| Compound | Method | Interfacial energy [J/m2] |
|---|---|---|
| AlGaAs₂(110)/dysprosium interface | r2SCAN | -3.36 |
| β-Ga₂O₃(2̄01)/beryllium interface | r2SCAN | -3.29 |